Simulation summary

Q: What does r2SCAN give for Ca6 Li1 N3 Na2 Te3 [C2/m]?
A: The average first-shell bond length around the Te site is 3.359 Å.

Task: estimate the HSE06+D3 result for C4H7N3Te2 [P21/c].
Answer: average first-shell bond length around the Te site 2.049 Å